First-principles data

the gas-phase reaction GaI3 + H2O → GaI2(OH) + HI was studied in r2SCAN-D4//PBE0-D3(BJ) (remark: not checked against measurements), where its enthalpy change of the reaction at 298 K equals 64.7 kJ/mol. the gas-phase reaction Al(iPr)3 + NH3 → Al(iPr)2(NH2) + C3H8 was studied in r2SCAN-D4//PBE0-D3(BJ) (remark: not checked against measurements), where its enthalpy change of the reaction at 298 K equals -122.9 kJ/mol. the gas-phase reaction ZrBr4 → ZrBr3 + Br was studied in rev-vdW-DF2//PBE0-D3(BJ) (remark: not checked against measurements), where its molar reaction enthalpy at 298 K equals 417.2 kJ/mol. the gas-phase reaction Ru(C2H5)Cp(CO)2 + Si(OH)(NH2)3 → Ru(OSi(NH2)3)Cp(CO)2 + C2H6 (second reactant: a molecular model of a silanol on nitride; surface modeled: silicon nitride) was studied in PW6B95-D3(BJ)//ωB97X-D3(BJ) (remark: not checked against measurements), where its ΔH of reaction at 298 K equals -5.4 kJ/mol. Within PBE0-D3(BJ), the gas-phase reaction B(OMe)3 → BH(OMe)2 + HCHO (remark: not checked against measurements) is found to have an enthalpy change of the reaction at 298 K of 216.1 kJ/mol and a ΔS_rxn at 298 K and 1 bar of 166 J/(mol K). Within ωB97M-V//ωB97X-D3(BJ), the gas-phase protolysis RuCp2 + HI → RuCpI + CpH (remark: this method missed its lab check on transition metals' reaction enthalpies) is found to have a ΔH of reaction at 298 K of 176.7 kJ/mol, a Gibbs free energy of reaction at 100 °C and 1 bar of 146.5 kJ/mol, a Gibbs free energy of reaction at 200 °C and 1 bar of 139.1 kJ/mol, a Gibbs free energy of reaction at 300 °C and 1 bar of 131.9 kJ/mol and a Gibbs free energy of reaction at 400 °C and 1 bar of 124.9 kJ/mol. the gas-phase reaction Hf(NEt2)(OMe)3 → Hf(NHEt)(OMe)3 + C2H4 was studied in ωB97M-V//PBE0-D3(BJ) (remark: not checked against measurements), where its enthalpy change of the reaction at 298 K equals 76.2 kJ/mol, its ΔG_r at 298 K and 1 bar equals 28 kJ/mol, its ΔG_r at 500 K and 1 bar equals -6 kJ/mol and its ΔG_r at 700 K and 1 bar equals -39 kJ/mol. Within optB88-vdW//PBE0-D3(BJ), the gas-phase reaction RhH(PF3)4 → Rh(PF3)4 + H (remark: not checked against measurements) is found to have a molar reaction enthalpy at 298 K of 305.0 kJ/mol. the gas-phase reaction Al(N(CH3)2)2(EtCp) → AlH(N(CH3)2)(EtCp) + CH3NCH2 was studied in ωB97M(2)//PBE0-D3(BJ) (remark: not checked against measurements), where its molar reaction enthalpy at 298 K equals 148.0 kJ/mol. the gas-phase reaction ZnH(NiPr2) → Zn + HNiPr2 was studied in ωB97M(2)//PBE0-D3(BJ) (remark: not checked against measurements), where its enthalpy change of the reaction at 298 K equals 12.3 kJ/mol. Within ωB97M(2)//PBE0-D3(BJ), the gas-phase reaction As(NEt2)3 → As(NHEt)(NEt2)2 + C2H4 (remark: not checked against measurements) is found to have an enthalpy change of the reaction at 298 K of 75.6 kJ/mol. Within rev-vdW-DF2//PBE0-D3(BJ), the gas-phase reaction Al(CH3CH(CH2)CH3)2F → Al(CH3CH(CH2)CH3)2 + F (remark: not checked against measurements) is found to have a molar reaction enthalpy at 298 K of 672.0 kJ/mol. Within CCSD(T)//ωB97X-D3(BJ), gas-phase silyl group transfer between MoF5 and SiH4 producing Mo(SiH3)F4 and HF (remark: not checked against measurements) is found to have a ΔH of reaction at 298 K of 55.5 kJ/mol. Within r2SCAN+rVV10//PBE0-D3(BJ), the gas-phase reaction cyclo[C(CH3)CH2CH2CH2CH] → MeCpH + H2 (MeCpH: 1-methylcyclopentadiene) (remark: not checked against measurements) is found to have a molar reaction enthalpy at 298 K of 102.5 kJ/mol. Within r2SCAN-D4//PBE0-D3(BJ), the gas-phase reaction PtCl2(CO)2 → PtCl(CO)2 + Cl (remark: not checked against measurements) is found to have a molar reaction enthalpy at 298 K of 325.7 kJ/mol. Within ωB97M(2)//PBE0-D3(BJ), the gas-phase reaction Mo(OEt)6 + NH3 → Mo(NH2)(OEt)5 + EtOH (remark: not checked against measurements) is found to have an enthalpy change of the reaction at 298 K of 51.6 kJ/mol. the gas-phase reaction Si(CH3)3(OC(CH3)(CHC(CH3)(O))) → Si(CH2)(CH3)(OC(CH3)(CHC(CH3)(O))) + CH4 was studied in r2SCAN-D4//PBE0-D3(BJ) (remark: not checked against measurements), where its molar reaction enthalpy at 298 K equals 112.9 kJ/mol. Within ωB97M-V//ωB97X-D3(BJ), the gas-phase reaction TiI4 + CH3OH → Ti(CH3O)I3 + HI (remark: this method missed its lab check on transition metals' reaction enthalpies) is found to have a ΔH of reaction at 298 K of -38.5 kJ/mol, a Gibbs free energy of reaction at 100 °C and 1 bar of -42.1 kJ/mol, a Gibbs free energy of reaction at 200 °C and 1 bar of -42.9 kJ/mol, a Gibbs free energy of reaction at 300 °C and 1 bar of -43.7 kJ/mol and a Gibbs free energy of reaction at 400 °C and 1 bar of -44.6 kJ/mol. the gas-phase reaction SiI2(CH3)2 → SiI2CH3 + CH3 was studied in ωB97M-V//PBE0-D3(BJ) (remark: not checked against measurements), where its molar reaction enthalpy at 298 K equals 377.0 kJ/mol. Within PBE0-D3(BJ), the gas-phase reaction Hf(N(CH3)2)3Cp → Hf(N(CH3)2)2(CH3N)Cp + CH3 (remark: not checked against measurements) is found to have a molar reaction enthalpy at 298 K of 323.9 kJ/mol and a ΔS_rxn (298 K, 1 bar) of 182 J/(mol K). Within ωB97M-V//PBE0-D3(BJ), the gas-phase reaction W(CH3)6 → W(CH3)5 + CH3 is found to have a molar reaction enthalpy at 298 K of 152.8 kJ/mol. Within r2SCAN-D4//ωB97X-D3(BJ), the metathesis reaction BBr3 + Zn(C2H5)2 → BBr2CH2CH3 + Zn(C2H5)Br in the gas phase (remark: not checked against measurements) is found to have a ΔH of reaction at 298 K of -136.5 kJ/mol. the gas-phase reaction MoHCl3(NCMe)2 → MoCl2(NCMe)2 + HCl (NCMe: acetonitrile) was studied in ωB97M-V//PBE0-D3(BJ) (remark: not checked against measurements), where its enthalpy change of the reaction at 298 K equals 81.3 kJ/mol, its ΔG_r at 298 K and 1 bar equals 33 kJ/mol, its ΔG_r at 500 K and 1 bar equals -1 kJ/mol and its ΔG_r at 700 K and 1 bar equals -33 kJ/mol. Within CCSD(T)//PBE0-D3(BJ), the gas-phase reaction ZrEt(OMe)3 → ZrH(OMe)3 + C2H4 (remark: not checked against measurements) is found to have an enthalpy change of the reaction at 298 K of 113.5 kJ/mol. the gas-phase reaction Ir(acac)(cod) → Ir(cod) + acac (acac: acetylacetonate, cod: 1,5-cyclooctadiene) was studied in RPBE//PBE0-D3(BJ) (remark: not checked against measurements), where its molar reaction enthalpy at 298 K equals 402.9 kJ/mol. Within ωB97M(2)//PBE0-D3(BJ), the gas-phase reaction TaBr5 + H2S → TaBr4(SH) + HBr (remark: not checked against measurements) is found to have an enthalpy change of the reaction at 298 K of 24.5 kJ/mol. Within PW6B95-D3(BJ)//ωB97X-D3(BJ), the gas-phase ligand exchange Al(CH3)2Cl + AlCl3 → Al(CH3)Cl2 + Al(CH3)Cl2 (remark: not checked against measurements) is found to have a ΔH of reaction at 298 K of -18.8 kJ/mol. Within r2SCAN-D4//ωB97X-D3(BJ), the gas-phase reaction MoOCl4 + HOSiH2OSiH2OH → Mo(OSiH2OSiH2OH)(OH)Cl4 (second reactant: a molecular model of a pair of neighbouring silanols; surface modeled: silica) (remark: not checked against measurements) is found to have a ΔH of reaction at 298 K of -9.0 kJ/mol. Within ωB97M-V//PBE0-D3(BJ), the gas-phase reaction Nb(NEt2)5 + NH3 → Nb(NH2)(NEt2)4 + HNEt2 (remark: not checked against measurements) is found to have an enthalpy change of the reaction at 298 K of -15.8 kJ/mol, a ΔG_r at 298 K and 1 bar of -34 kJ/mol, a ΔG_r at 500 K and 1 bar of -47 kJ/mol and a ΔG_r at 700 K and 1 bar of -60 kJ/mol. Within PW6B95-D3(BJ)//ωB97X-D3(BJ), the metathesis reaction SiCl(CH3)3 + AlH3 → SiH(CH3)3 + AlH2Cl in the gas phase (remark: not checked against measurements) is found to have a ΔH of reaction at 298 K of -49.9 kJ/mol. the gas-phase oxidative-addition pathway from Ir(CH2CHCH2)(CO)2 + HCl to IrH(CH2CHCH2)Cl(CO)2 was studied in PBE0-D3(BJ)//ωB97X-D3(BJ) (remark: the same calculation in ωB97M-V missed its lab check on transition metals' reaction enthalpies; the path may end in a higher isomer of the product), where its ΔH of reaction at 298 K equals -73.9 kJ/mol. the gas-phase reaction SiCl3N(C(CH3)(NCH(CH3)2))(CH(CH3)2) → SiCl3N(C(CH3)(NCH(CH3)2))(CHCH3) + CH3 was studied in optB88-vdW//PBE0-D3(BJ) (remark: not checked against measurements), where its molar reaction enthalpy at 298 K equals 291.9 kJ/mol.